According to r2SCAN-D4//ωB97X-D3(BJ), the gas-phase EI fragmentation pathway HfH3(SH) + e⁻ → HfH2(SH) + H⁺ + 2e⁻ (remark: not checked against measurements) has a thermochemical onset at 0 K of 16.85 eV.